DFT results

C2H8N4O3 (P21/c, #14) (1 GPa) was studied in optB86b-vdW (remark: doubtful), where its hole mass (harmonic mean over directions) equals 3.465 m_e.
Y2TaN3O (Immm, #71) was studied in r²SCAN, where its hole mass (harmonic mean over directions) equals 0.303 m_e.
double perovskite strontium yttrium niobate (8 GPa) was studied in r²SCAN (remark: doubtful), where its hole mass (harmonic mean over directions) equals 3.048 m_e.
Within rVV10, perfluoronaphthalene (C10F8) (ε_[010] = +0.8%, uniaxial) (remark: doubtful) is found to have a hole mass (harmonic mean over directions) of 7.034 m_e.
Within r²SCAN, a freestanding sheet of InSiTe3 (in-plane strain: +1.5%, biaxial) is found to have a hole mass (harmonic mean over directions) of 0.375 m_e, an energy relative to the unstrained cell of 4.353 meV/atom and a mean in-plane stress, positive in tension of 1.044 N/m.
magnesium metastannate (P4mm, #99) was studied in rev-vdW-DF2 (remark: doubtful), where its hole mass (harmonic mean over directions) equals 2.459 m_e.
Within LDA, Mg3ZnSeTe3 (P3m1, #156) is found to have a hole mass (harmonic mean over directions) of 0.335 m_e.
Within GGA-PBEsol, NaK5P2 (P3m1, #156) (remark: doubtful: the gap is so narrow that the bands may be inverted) is found to have a hole mass (harmonic mean over directions) of 1.716 m_e.
Within rev-vdW-DF2, SnSi2O6 (C222) (-1.2% biaxial strain in the (001) plane) is found to have a hole mass (harmonic mean over directions) of 1.867 m_e.
Within rVV10, C6H2F4O2 (P21/c, #14) (1.5 GPa) (remark: doubtful) is found to have a hole mass (harmonic mean over directions) of 7.159 m_e.
Within rVV10, C10H8Br2Cl2N2Pd (P-1, #2) (1 GPa) (remark: doubtful) is found to have a hole mass (harmonic mean over directions) of 3.127 m_e.
Mg4CdHgS6 (P1) was studied in MN15-L (remark: doubtful), where its hole mass (harmonic mean over directions) equals 1.158 m_e.
Within GGA-PBEsol, a freestanding sheet of Ge2SeTe is found to have a hole mass (harmonic mean over directions) of 0.127 m_e.
CdSnBe2Te4 (C2, #5) was studied in GGA-PBEsol (remark: doubtful: the gap is so narrow that the bands may be inverted), where its hole mass (harmonic mean over directions) equals 0.343 m_e.
sphalerite-type cadmium selenide (under biaxial strain of +2.4% in the (110) plane) was studied in GGA-PBEsol (remark: doubtful: the gap is so narrow that the bands may be inverted), where its hole mass (harmonic mean over directions) equals 0.108 m_e. In the lab, unstrained CdSe (P63mc) shows a hole mass of 0.6 m_e.
CIn4Cl6O (R3m, #160) (1 GPa) was studied in r2SCAN+D3(BJ) (remark: doubtful), where its hole mass (harmonic mean over directions) equals 1.127 m_e.